DFT results

| Compound | Symmetry | System | Functional | Remark | Result |
|---|---|---|---|---|---|
| MgScAu₂ | - | (110)-oriented film, thickness ≈ 9 Å | DFT-PBEsol | - | density of states within about 0.2 eV of the Fermi energy 0.604 states/eV per atom |
| AuCuSnBi | P3m1, #156 | - | DFT (LDA) | - | density of states within about 0.2 eV of the Fermi energy 0.444 states/eV per atom |
| MnNi₃(0001) surface | P6₃/mmc, #194 | slab thickness = 8.1 Å | AM05 | - | density of states within about 0.2 eV of the Fermi energy 1.396 states/eV per atom; spin polarisation in the vicinity of the Fermi level -29.71 %; largest single-site spin moment (m_max) 3.567 μB |
| LaIrIn₂(010) surface | Cmcm, #63 | slab thickness = 10.2 Å | DFT-HSE06 | - | density of states within about 0.2 eV of the Fermi energy 0.497 states/eV per atom |
| Fe₂CoPd₃(110) surface | P4/mmm, #123 | slab thickness = 7.5 Å | DFT-HSE06 | doubtful: the cells may be in different spin or electronic states, so their differences needn't come from the stated change | density of states within about 0.2 eV of the Fermi energy 0.272 states/eV per atom; spin polarisation in the vicinity of the Fermi level -35.59 %; largest single-site spin moment (m_max) 3.560 μB |
| VW₈(110) surface | I4/mmm, #139 | slab thickness = 6.6 Å | r²SCAN+rVV10 | - | density of states within about 0.2 eV of the Fermi energy 0.843 states/eV per atom |
| VPd₂Cu | - | (110)-oriented film, thickness ≈ 8 Å | DFT-HSE06 | - | density of states within about 0.2 eV of the Fermi energy 0.470 states/eV per atom |
| CoNi₂Zn(110) surface | P4/mmm, #123 | slab thickness = 7.1 Å | DFT-r2SCAN | - | density of states within about 0.2 eV of the Fermi energy 0.680 states/eV per atom; spin polarisation in the vicinity of the Fermi level -51.42 %; largest single-site spin moment (m_max) 2.101 μB |
| Rh₃Cu | P6̄m2, #187 | - | HSE12 | - | density of states within about 0.2 eV of the Fermi energy 0.701 states/eV per atom; mean Fermi speed 5.544 10⁵ m/s |
| Sc6Cu5Zn | Cmmm | (010) surface, 6.8 Å film | SG4 | doubtful | density of states within about 0.2 eV of the Fermi energy 0.991 states/eV per atom |
| Ta8Ni | I4/mmm | (110) surface, 6.7 Å film | DFT-PBEsol | - | density of states within about 0.2 eV of the Fermi energy 1.212 states/eV per atom |
| Zr3TiRh4 | P4/mmm | (110) surface, 11.0 Å film | r²SCAN+SOC | - | density of states within about 0.2 eV of the Fermi energy 0.813 states/eV per atom |